Computed values

VInLiNa3O6 (P1, No. 1) was studied in PBE+U (remark: doubtful), where its electron effective mass equals 0.88 electron masses.
The point defect Cl_N in rock-salt titanium nitride (Fm-3m, No. 225) (1 of 16 replaced) was studied in SevenNet-l3i5 (machine-learned potential), where its substitution energy equals 3.63 eV.
The point defect Bi_S (site 2 of 2) in ordered ZnS0.5Se0.5 (R3m, No. 160) (1 of 8 replaced) was studied in PBEsol (remark: doubtful: the moment doesn't fit the electron count, so bands are partly filled on this k-mesh), where its calculated widest gap near the Fermi level equals 0.436 eV and its calculated gap between filled and empty levels equals 0.000 eV.
ordered Sn0.375Ge0.625 (Cm, No. 8) was studied in GFN1-xTB (tight binding), where its volume equals 27.2 Å³ per atom.